First-principles data

ordered In0.25Ga0.75N in No. 8 was studied in r2SCAN+rVV10, where its D_calc equals 6.42 g/cm3, its formation energy with respect to competing phases equals 54 meV atom⁻¹ and its E_coh per atom equals 4.38 eV atom⁻¹.
Within DFT-HSE06, CdGeSbAs in No. 9 is found to have a computed smallest valence-to-conduction band separation at the same k-point of 0.29 eV and a computed SOC-corrected band gap of 0.18 eV.
Within DFT-r2SCAN, the (112) surface plane of CaPdIn5 in No. 123 is found to have an electron work function of 3.91 eV.
MnW12Mo11O48 in No. 65 was studied in r2SCAN+U, where its shear modulus G equals 97 GPa and its Young modulus equals 255 GPa.
The (021) surface plane of ordered Hg0.125Zn1.875SiO5 in No. 1 was studied in DFT-r2SCAN, where its E_surf equals 0.68 J m⁻².
Pt2InTe3 in P-3m1 was studied in DFT-HSE06, where its computed E_gap equals 0.00 eV.
LaPr3Co8As8 in No. 123 was studied in DFT-r2SCAN, where its average volume per atom equals 16.9 Å3/atom.
Within the study of a defect (r2SCAN, against HSE06's band edges), interstitial aluminum (Al(i)) in pyrochlore scandium disilicate is found to have a defect formation energy E_f (EF at midgap, most favorable chemical potentials) of 3.44 eV and an interstitial formation energy at mid-gap (elemental reference) of 1.94 eV.
ordered Ba2.5Ca0.5Ir2O9 in No. 1 was studied in DFT-r2SCAN, where its bulk modulus B equals 56 GPa.
Within DFT-r2SCAN, Ta3O6N in No. 8 is found to have an average volume per atom of 13.8 Å3/atom.
Sr3Ni2Cu4P6 in No. 71 was studied in r2SCAN+rVV10, where its average volume per atom equals 16.5 Å3/atom.
Ti3Nb2B6 in No. 65 was studied in DFT-r2SCAN, where its E_form equals -0.95 eV atom⁻¹.
Within r2SCAN+rVV10, RbY2AgS4 in No. 63 (remark: no self-trapped carrier was found) is found to have a self-trapping energy EST of a hole of 0.00 eV.
Within r2SCAN+rVV10, SrCu4P3 in P4/mmm is found to have an E_form of -0.47 eV atom⁻¹.
Within DFT-r2SCAN, the (1-31) surface plane of Zr5C4 in No. 2 is found to have an E_surf of 1.85 J m⁻².
Sn7Ge16RuO48 in No. 1 was studied in DFT-r2SCAN, where its bulk modulus B equals 75 GPa.
Within DFT-r2SCAN, CuAl2S4 in No. 227 is found to have a shear modulus G of 35 GPa and a Young modulus of 94 GPa.
Co3AlSi5 in No. 15 was studied in DFT-r2SCAN, where its D_calc equals 4.94 g/cm3, its formation energy with respect to competing phases equals 32 meV atom⁻¹, its E_coh per atom equals 4.95 eV atom⁻¹ and its density of states at the Fermi level equals 0.43 per eV per atom.
ordered RhIn0.2Al0.8 in No. 123 was studied in DFT-r2SCAN, where its average volume per atom equals 13.9 Å3/atom.
monocalcium aluminate (CaAl2O4) in No. 63 was studied in DFT-r2SCAN, where its bulk modulus B equals 199 GPa.
Within a learned potential, on slabs that it relaxed and DFT didn't, NiTeO4 in P21/c is found to have a weighted surface energy ⟨γ⟩ from the Wulff construction (slabs optimised with an ML potential, not with DFT) of 1.47 J m⁻², a percentage area of the dominant form in the equilibrium habit, from slabs optimised with a machine-learned interatomic potential and not DFT of 25 %, an equilibrium crystal shape (ECS) flatness (slabs relaxed by ML potential, not DFT) of 1.01, an elongation of the Wulff construction from slabs optimized with a machine learning interatomic potential but not with DFT of 1.452 and an ECS sphericity from MLFF-relaxed slabs without DFT relaxation of 0.94.
Pb7MgTi8O24 in No. 221 was studied in DFT-HSE06, where its E_form equals -2.37 eV atom⁻¹.
Within r2SCAN+rVV10, AgAlSnTe4 in No. 82 is found to have an E_form of -0.30 eV atom⁻¹.
The (130) surface plane of ordered ZnSe0.2S0.8 in No. 82 was studied in r2SCAN+rVV10, where its E_surf equals 0.85 J m⁻².